First-principles data

gaseous HfEt(NMe2)3⁻ (doublet, anion of: tris(dimethylamido)(ethyl)hafnium) was studied in ωB97X-D3(BJ) (remark: the ion is at best metastable), where its largest angle subtended at Hf by two N atoms equals 158 deg.